[rVV10] Cu2RhF6 [R-3]: net magnetic moment = 0.11 μB/atom
[MS-PBEl] barium chromate(V) [R-3m, no. 166], +2.25% biaxial strain in the (10-10) plane, other dimensions held: net magnetic moment = 0.15 μB/atom